According to r²SCAN on HSE06 geometries, N on O's site next to Ta on Hf's site in monoclinic HfO2 (P21/c) (charge +1, spin 1/2, on the O site with 3 Hf at a mean 2.08 Å, about C1 symmetry, nucleus: Hf with 6 O at 2.03 to 2.24 Å and 1 N at 2.22 Å, 2.22 Å from the atom with the most spin) (remark: hardly checked against measurements for such a metal; this charge is never the stable one; the isotropic part lacks core polarization) has an isotropic ¹⁷⁷Hf hyperfine coupling a of -17.5 MHz and an axial ¹⁷⁷Hf hyperfine coupling b (A∥ = a + 2b) of -0.66 MHz.